Simulation summary

Calculations on monoclinic ordered CdSe0.75S0.25 in Cm, no. 8 with Stillinger-Weber (force field) yield an average volume per atom of 26.9 Å³ per atom.
Calculations on cubic HfN4Sc3 in Pm-3m, no. 221 with DFT-r2SCAN yield an average volume per atom of 11.4 Å³ per atom.
Calculations on TiNbN2 in I41/amd with PET-OMat-S (machine-learned potential) yield an average volume per atom of 10.4 Å³ per atom.
Calculations on Ta4AsP3 in C2 with DFT-PBEsol yield an average volume per atom of 15.9 Å³ per atom.